{"formula": "an O vacancy with added N near the interface of amorphous Al2O3 on amorphous In3GaZn2O8", "case": "5.2 Å into the amorphous Al2O3 from interface 1", "xc": "DFT (r2SCAN)", "remark": "one site in one model; the same calculation in HSE06 missed its lab check", "transition level above valence band of amorphous In3GaZn2O8 (+1/0) [eV]": 0.43}
{"formula": "an O vacancy with added H near the interface of amorphous HfO2 on amorphous In3GaZn2O8", "case": "1.2 Å into the amorphous In3GaZn2O8 from interface 1", "xc": "TASK", "remark": "one site in one model; the glass itself may hold the carrier; the passivant doesn't stay bonded at the defect; a nearby site is lower; a lower state of another sort isn't counted; includes a wider rearrangement of the stack; its depth differs with its charge; the same calculation in HSE06 missed its lab check", "transition level above valence band of amorphous In3GaZn2O8 (+3/+2) [eV]": 0.75}